hexagonal Ca₉Te₂SeC₉ in No. 189
functional: SCAN+rVV10
mh* (harmonic average over directions): 0.488 m_e

cubic NaTaO3 in Pm-3m
functional: DFT-PBEsol
remark: doubtful
mh* (harmonic average over directions): 1.619 m_e

orthorhombic YIn₃AlN₅ in No. 44, with the lattice vectors of ScIn₃AlN₅
functional: DFT (r2SCAN)
mh* (harmonic average over directions): 0.630 m_e
G_Hill: 42.98 GPa
Young's modulus (Voigt–Reuss–Hill average): 119.2 GPa
Poisson's ratio νH in the Hill approximation: 0.387
longitudinal acoustic velocity (polycrystalline average): 6.137 km/s

AuS2Cl in C2221, +1% uniaxial strain along [100]
functional: DFT (LDA)
mh* (harmonic average over directions): 1.415 m_e
median photon energy hν for optical transitions: 2.237 eV
elastic strain energy: 0.699 meV/atom
applied uniaxial stress (σ > 0 for tension): 1.042 GPa

ZnTe in P6422
functional: DFT (LDA)
remark: doubtful: the gap is so narrow that the bands may be inverted
mh* (harmonic average over directions): 0.051 m_e
observed: ZnTe (F-43m): hole mass = 0.68 m_e

triclinic C₇H₁₁NO₅ in No. 2
functional: DFT (r2SCAN)
mh* (harmonic average over directions): 6.227 m_e

tetragonal Pb₂Lu₂O₅ in No. 123
functional: DFT (r2SCAN)
mh* (harmonic average over directions): 0.679 m_e

orthorhombic Na₂PtS₂ in No. 71
functional: optPBE-vdW
mh* (harmonic average over directions): 1.219 m_e

rhombohedral lutetium scandium oxide in No. 161
functional: optB88-vdW
remark: doubtful
mh* (harmonic average over directions): 1.512 m_e

trigonal Hf₂SnS₂Se₄ in No. 156, at 1 GPa
functional: rev-vdW-DF2
remark: doubtful: the gap is so narrow that the bands may be inverted
mh* (harmonic average over directions): 0.266 m_e

hexagonal Na₃Ba₃As₂Bi in No. 189, at 3 GPa
functional: DFT-PBEsol
mh* (harmonic average over directions): 0.210 m_e

AuRhO2 in R-3m, +3.6% shear strain between [1-100] and [0001]
functional: DFT-PBEsol
remark: doubtful: the gap is so narrow that the bands may be inverted
mh* (harmonic average over directions): 2.175 m_e

β-trigermanium tetranitride in No. 176, shear strain of +2.4% between the [1-100] and [11-20] directions
functional: PBEsol+D3(BJ)
remark: doubtful
mh* (harmonic average over directions): 8.486 m_e

triclinic Mg₄CdHgSe₆ in No. 1
functional: DFT-PBEsol
remark: doubtful
mh* (harmonic average over directions): 0.376 m_e

monoclinic C₂N₄O₄S₃ in No. 15, at 4.5 GPa
functional: DFT (LDA)
mh* (harmonic average over directions): 1.545 m_e

orthorhombic barium silicide in No. 62, ε_biax = +1.5% in the (010) plane, all other strains zero
functional: DFT (r2SCAN)
mh* (harmonic average over directions): 0.557 m_e
elastic strain energy: 2.831 meV/atom
⟨σ∥⟩ (tension positive): 1.059 GPa